First-principles data

Q: What does transition-state theory on optB88-vdW//r2SCAN+rVV10 give for the reaction C12H28NSi* → CH3* + C11H25NSi* at a full inhibitor layer of (dimethylamino)dimethyl(octyl)silane (bound by SiMe2(nOct)(NMe2) → SiC12H28N* + ½ H2; 1.1 per nm²) on bare TiN(100) slab (1.78 nm² supercell) (remark: r2SCAN+rVV10 missed its lab check on layers' densities and losses; a higher saddle may lie on the way; the saddle may be that of another motion; with estimated vibrations)?
A: The Arrhenius parameter E_a for the forward rate constant at 250 °C is 1.89 eV, the 250 °C rate constant in the forward direction, as log10(k/s⁻¹) is -5.2 and the log10 of the forward turnover frequency in s⁻¹ at 250 °C, neglecting the reverse reaction is -5.2.

Task: estimate the transition-state theory on rev-vdW-DF2//r2SCAN+rVV10 result for the reaction RuO4 → RuO3* + O* at a full inhibitor layer of 1-hexyne (bound by BuCCH → C6H9* + ½ H2; 6.3 per nm²) on bare (0001) face of ruthenium (1.57 nm² surface unit cell, gas-phase pressure of 10 Pa) (remark: not checked against measurements; a higher saddle may lie on the way; from a constrained structure, not a true saddle; other bonds change too; the adsorbed precursor is ionized, so this holds only at about one per cell; the top may be a constrained point on the way into the layer; the top of the way in, as none of the reaction's own was located; with estimated vibrations).
Answer: log10 of the net rate per site in s⁻¹ at 150 °C, ignoring competing reactions -28.6, log10 of the net rate per site in s⁻¹ at 250 °C, ignoring competing reactions -23.0 and log10 of the net rate per site in s⁻¹ at 350 °C, ignoring competing reactions -19.2

Q: What does HSE06-D3(BJ)//r2SCAN+rVV10 give for the reaction CoCp(CO)2 → Co(C5H5)(CO)* + CO (CoCp(CO)2 = dicarbonyl(cyclopentadienyl)cobalt) at a full inhibitor layer of bis(dimethylamino)dimethylsilane (bound by SiMe2(NMe2)2 + H* → SiC4H12N* + C2H7N; 2.1 per nm²), less one molecule per cell, on a-SiO2 slab with 4.1 surface OH per nm² (1.45 nm² supercell) (remark: not checked against measurements; one patch of a glass that a learned potential made; the reference layer relaxed to a lower form; the slab has a lower form)?
A: The transition-state energy referenced to the reactants at infinite separation is 1.30 eV, the E_a from the adsorbed state is 1.99 eV, the ΔE_TS = E_TS(with inhibitor) − E_TS(without inhibitor), best site on each surface is 0.20 eV, the energy of the adsorbed products relative to the separated reactants is 1.21 eV and the ΔE_rxn (separated reactants → separated products) is 1.41 eV.

Task: estimate the transition-state theory on r2SCAN+rVV10 result for the reaction [C4H9S]* + AlHMe2 → Me* + [C4H9S]AlHMe (AlHMe2 = hydridodimethylaluminium) at a full inhibitor layer of butanethiol (bound by BuSH → C4H9S* + ½ H2; 6.1 per nm²) on bare (111) face of copper (1.48 nm² surface unit cell, gas-phase pressure of 10 Pa) (remark: not checked against measurements; from a constrained structure, not a true saddle; the top may be a constrained point on the way into the layer; with estimated vibrations).
Answer: log10 of the net rate per site in s⁻¹ at 150 °C, ignoring competing reactions -17.7, log10 of the net rate per site in s⁻¹ at 250 °C, ignoring competing reactions -14.1 and log10 of the net rate per site in s⁻¹ at 350 °C, ignoring competing reactions -11.6

Q: What does rev-vdW-DF2//r2SCAN+rVV10 give for the reaction HfCp(OMe)3 → C8H13HfO3* + H* (by C-H scission; HfCp(OMe)3 = (cyclopentadienyl)trimethoxohafnium) at a full inhibitor layer of aniline (bound by aniline → C6H6N* + ½ H2; 2.7 per nm²), less one molecule per cell, on bare (110) face of tungsten (1.48 nm² supercell) (remark: not checked against measurements; other bonds change too)?
A: The energy of the adsorbed products relative to the separated reactants is -2.68 eV.

Q: What does transition-state theory on rev-vdW-DF2//r2SCAN+rVV10 give for the reaction Mo(CO)6 → Mo(CO)5* + CO on a-HfO2 surface covered with fluorine at 6.7 atoms/nm² (1.19 nm² surface unit cell, gas-phase pressure of 10 Pa) (remark: this method missed its lab check on sticking probabilities; includes a rearrangement of the surface; one patch of a glass that a learned potential made; the slab has a lower form)?
A: The log10 of the net rate per site in s⁻¹ at 150 °C, ignoring competing reactions is -10.4, the log10 of the net rate per site in s⁻¹ at 250 °C, ignoring competing reactions is -8.5, the log10 of the net rate per site in s⁻¹ at 350 °C, ignoring competing reactions is -7.3 and the log10 of the net rate per site in s⁻¹ at 450 °C, ignoring competing reactions is -6.3.

Task: estimate the transition-state theory on ωB97M-V//r2SCAN+rVV10 result for the reaction Mo(PhEt)(PhEt·H)* + H2 → MoH(PhEt)(PhEt·H)* + H* (with that H on an atom that held the fragment) on β-Si3N4(0001) with 6.0 OH and 6.0 NH per nm², carrying the product of O-H* + Mo(PhEt)2 → O-Mo(PhEt)(PhEt·H)* (1.50 nm² surface unit cell, gas-phase pressure of 10 Pa) (remark: not checked against measurements; a by-product's leaving isn't counted; a lower path may exist; a product has no bond to the surface, and might desorb; other bonds change too; the product can fall back, so it assumes a further step that takes 1 s; the reference surface relaxed to a lower form; the slab has a lower form; the surface rearranged as it relaxed).
Answer: log10 of the net rate per site in s⁻¹ at 150 °C, ignoring competing reactions -9.5, log10 of the net rate per site in s⁻¹ at 250 °C, ignoring competing reactions -7.2, log10 of the net rate per site in s⁻¹ at 350 °C, ignoring competing reactions -7.0 and log10 of the net rate per site in s⁻¹ at 450 °C, ignoring competing reactions -7.5

Q: What does transition-state theory on rev-vdW-DF2//r2SCAN+rVV10 (no better than guessing on published processes) give for the initial uptake of MoO2Cl2 with no inhibitor on bare Mo(110) versus aminated monoclinic HfO2(001), with 3.8 bridging NH2 and 3.8 bridging OH per nm² (precursor at 10 Pa) (remark: this method missed its lab check on sticking probabilities; first steps on ideal surfaces, not a film's selectivity; the slab has a lower form; this approach missed its lab check on selectivity; uptake on Mo(110) may be too high; uptake on nitrided HfO2 may be too high)?
A: The log10 of the uptake rate on Mo(110) over that on nitrided HfO2 (250 °C) is 0.9.

Task: estimate the transition-state theory on optB88-vdW//r2SCAN+rVV10 result for the reaction O-H* + MoCl5 → O-MoCl4* + HCl at a full inhibitor layer of FC6H4NH2 (bound by FC6H4NH2 + OH* → C6H5NF* + H2O; 3.6 per nm²) on a-Al2O3 slab with 7.2 surface OH per nm² (1.11 nm² surface unit cell, gas-phase pressure of 10 Pa) (remark: not checked against measurements; from a constrained structure, not a true saddle; one patch of a glass that a learned potential made; the adsorbed precursor is ionized, so this holds only at about one per cell; the slab has a lower form; with estimated vibrations).
Answer: log10 of the net rate per site in s⁻¹ at 250 °C, ignoring competing reactions -8.9, log10 of the net rate per site in s⁻¹ at 400 °C, ignoring competing reactions -7.5 and log10 of the net rate per site in s⁻¹ at 550 °C, ignoring competing reactions -6.5

Task: estimate the RPBE//r2SCAN+rVV10 result for the reaction Ru(cymene)(chd) → Ru(cymene)* + chd* (Ru(cymene)(chd) = (1,3-cyclohexadiene)(p-cymene)ruthenium) on bare Mo(110) (1.12 nm² cell) (remark: r2SCAN+rVV10 missed its lab check on barriers; a higher saddle may lie on the way; crowded by its periodic images; the adsorbed molecule has a nearly broken bond).
Answer: E_a from the adsorbed state 2.13 eV